DFT results

CuMgO2 (space group Cmme) by r2SCAN+U → magnetization M 0.0 μ_B/atom
Ba4PbAcIn2O10 (space group P4/mmm) by PBEsol → magnetization M 0.0 μ_B/atom
Ta4GeC2Sb2 (space group P-6m2) by r2SCAN → magnetization M 0.0 μ_B/atom
BaZn(BO3)F (space group P-6) by r2SCAN → magnetization M 0.0 μ_B/atom
BaCr10O15 (space group Cmce) by r2SCAN+U → magnetization M 0.0 μ_B/atom
lithium manganese phosphate (LiMnPO4) (space group Cmcm) by r2SCAN → magnetization M 0.0 μ_B/atom
Ta5C4N (space group R3m) by r2SCAN → magnetization M 0.0 μ_B/atom
Pb31TeSe32 (space group P1) by HSEsol → magnetization M 0.0 μ_B/atom
Hg2Zn2Se3S (space group Pc) by r2SCAN+rVV10 → magnetization M 0.0 μ_B/atom
NiBe3Zn2 (space group R-3m) by r2SCAN → magnetization M 0.0 μ_B/atom
CsPb26Se26Br (space group Fm-3m) by HSEsol → magnetization M 0.0 μ_B/atom
Al2VO4 (space group Pmma) by r2SCAN+U → magnetization M 0.0 μ_B/atom
Ag2MgO2 (space group P-3m1) by r2SCAN (remark: the magnetic order is undecided) → magnetization M 0.2 μ_B/atom
CsSc5Al2Hf2N10 (space group P-3m1) by r2SCAN+rVV10 → magnetization M 0.0 μ_B/atom
BaCoGa6 (space group P4/mmm) by PBEsol → magnetization M 0.0 μ_B/atom
NdY2Ta3O12 (space group C2/c) by r2SCAN (remark: 4f moments left out) → magnetization M 0.0 μ_B/atom